Calculations on a neutral vacancy on the Pd sublattice (V_{Pd}) (site 5 of 5) in tetragonal PtPd₁₂In₃ (P4/mmm) (32-site supercell, all Δμ = 0 relative to the elemental phases) with r²SCAN yield a defect formation energy of 1.1 eV. Calculations on neutral antisite As on the Sb sublattice (As_{Sb}) (next to 4 Ga) in monoclinic ordered Ga₀.₇₅Al₀.₂₅As₀.₅Sb₀.₅ (Pm) (32-site supercell, all Δμ = 0 relative to the elemental phases) with SCAN+rVV10 (remark: doubtful: it includes the strain energy of another functional's geometry) yield a defect formation energy of -0.5 eV.